When HfZrCN in R3m (-1% biaxial strain in the (0001) plane) is calculated with GGA-PBE, the volume per atom is 12.2 Å^3/atom. When monoclinic CaZrCd$_4$Sb$_4$ in P2/m, No. 10 (-0.5% (001) biaxial strain) is calculated with GGA-PBEsol, the d$_{max}$ from Cd to its first coordination shell is 3.156 Å and the ε$_⊥$ (normal to the (001) plane) is 0.582 %.